[HSE06] Hf3GaC (space group Cmcm, no. 63), neutral Hf-on-Ga antisite, cell size N_atoms = 30: DOS within ~0.4 eV of E_F = 0.410 states/eV per atom